Calculated properties

| formula | system | method | d_min(Mg–P), q = +1 [angstrom] | off-centre displacement of the Mg atom at charge +1 [angstrom] | d_min(Mg–P), q = 0 [angstrom] | off-centre displacement of the Mg atom at charge 0 [angstrom] | d_min(Mg–P), q = -1 [angstrom] | off-centre displacement of the Mg atom at charge -1 [angstrom] |
|---|---|---|---|---|---|---|---|---|
| zinc-blende BP | point defect Mg_B | DD-RSH-CAM | 2.26 | 0.16 | 2.25 | 0.06 | 2.23 | 0.02 |